Formula & Space group & Case & Functional & Remark & Calculated band gap [eV] & measured \\
\hline
C16H8Br2P2O2 & P21/c & - & rVV10 & doubtful: the cells may differ in a second way, such as a distortion that only some of them made, so their differences needn't come from the stated change & 0.78 & - \\
CsSnPBr6 & P312 & - & r2SCAN & - & 2.41 & - \\
orthorhombic In4B3P7 & Imm2 & at 12 GPa & HSE06 & - & 0.75 & - \\
orthorhombic Ni3AgCuGa3 & Pmm2 & +1.5% biaxial strain in the (100) plane & SG4 & - & 0.00 & - \\
monoclinic Ga3Al3P2Sb4 & Cm & - & mBJ & - & 0.76 & - \\
triclinic C10H10Cl2CdN6O2 & P-1 & - & evGW@r2SCAN & - & 6.28 & - \\
monoclinic Re2MoTe6 & C2/m & at 2 GPa & rev-vdW-DF2 & - & 0.00 & - \\
Ga4AlAs5 & I-4 & +1% biaxial strain in the (001) plane & LDA & - & 0.66 & Al0.2Ga0.8As (alloy, F-43m): band gap = 1.7 eV (film, host layers of quantum well solar cell) \\